| crystal | case | method | work function φ [eV] |
|---|---|---|---|
| PdNi2P | (010)-cut slab, ~8 Å thick, indexed on the ordered crystal's axes, outermost Pd replaced by Li | OFR2 | 3.46 |